Simulation summary

crystal  space group  theory  result
rhombohedral W2Ta2O11  R-3m, rhombohedral  r²SCAN+rVV10  density-of-states mass of conduction electrons 1.4 mₑ; effective DOS N_c (T = 300 K) 4.2e+19 per cm³; energy offset of the second conduction band from the first 0.00 eV; effective mass (holes) 3.6 mₑ; m_dh* 14 mₑ; valence-band effective DOS at 300 K 1.3e+21 per cm³
Mo2Ni3P  P63/mmc  r2SCAN  fractional change in magnetic moment per fractional change in volume 1.21; bulk modulus (K) 271 GPa
monoclinic AuPdY2  P2_1/m, monoclinic  r2SCAN  DOS at E_F 0.55 per eV per atom
orthorhombic Au2KAsS4  I222, orthorhombic  HSE06  theoretical E_g^dir 1.68 eV; theoretical electronic band gap E_g with SOC included 1.65 eV; theoretical smallest direct gap including spin–orbit coupling (SOC) 1.65 eV